Simulation summary

At the HISS level, the (010) surface of LaNiAu2 (space group Cmcm) (14.6 Å film) shows a density of states within about 0.2 eV of the Fermi level of 0.417 states/eV per atom. According to hybrid DFT (HSE06), a (110) slab of SnRh₂Y₃ (space group No. 123) (9.5 Å film) has a theoretical band gap of 0.0 eV. According to DFT (r2SCAN), ZnCu₂GeS₃Te (space group No. 8) has a lattice constant a of 7.785 Å, a lattice constant b of 7.658 Å and a lattice constant c of 6.695 Å. According to DFT (r2SCAN), a Nb atom occupying a vanadium lattice site in tetragonal scheelite bismuth vanadium tetraoxide (space group No. 88) (1 in 4) has a lattice constant a of 5.193 Å, a lattice constant c of 11.52 Å, a mean distance from the doped site to its 4 nearest neighbours of 1.866 Å and a change in volume per atom of 1.908 %.